Computed values

## Ca₁₀N₄S₃Se (#1)
vdW-DF3-opt2 results
excess enthalpy over a mechanical mixture of C2/m Ca₅N₂Se₂ and C2/m Ca₅N₂S₂: 1.416 meV/atom